CsAsTeO6 (space group P6322) | r²SCAN | mass density: 4.76 g/cc | energy above the lowest-energy combination of other phases: -40 meV per atom | cohesive energy Ec: 3.94 eV atom⁻¹